Calculated properties

At the PBEsol on r²SCAN geometries level, $\mathrm{Pd_{Al}}$ in Ni$_2$Al$_3$ intermetallic in P$\bar{3}$m1, #164 (lowest-energy inequivalent site) (remark: not checked against measurements) shows a dissolution energy of Pd with elemental bulk Pd and Al as reference states of 0.82 eV.

According to BEEF-vdW on rev-vdW-DF2 geometries, an ordered monolayer of the silanetriol C6H8O3Si (O-H* + R-Si(OH)3 → O-Si(OH)2R* + H2O, R = phenyl) on hydroxylated monoclinic ZrO2(-111), with 4.5 bridging OH per nm² (remark: not checked against measurements; the silanes aren't cross-linked; a small difference, which magnifies errors; at one density or more, includes a rearrangement of the surface; at one density or more, protons moved, so the layer isn't quite the equation's product) has an energy change per molecule added on taking the packing density from 2.25 to 4.51 per nm² (negative if energy is released) of -0.3 eV.